Within GFN1-xTB (tight binding), PbTi3O7 in P2_1/m, monoclinic (-1% uniaxial strain along [100]) is found to have a calculated smallest direct gap of 1.542 eV.